Simulation summary

* Br-Si(100)(2×1) with one Si-Br bond on each dimer atom, one impact of a neutral 25 eV Ar atom, incident along the normal, aimed at a point 0.1 Å from the middle of the widest gap between the top atoms, on a line that passes 1.90 Å from Si 1.2 Å below the top and 0.15 Å from Si 2.5 Å below the top, slab at 0 K: r2SCAN molecular dynamics (remark: one trajectory, not a mean) closest approach of the projectile to any Br atom 2.61 Å, closest approach of the projectile to any Si atom 1.62 Å, greatest recoil energy of any of the slab's Si atoms 11.69 eV, greatest recoil energy of any of the slab's Br atoms 0.16 eV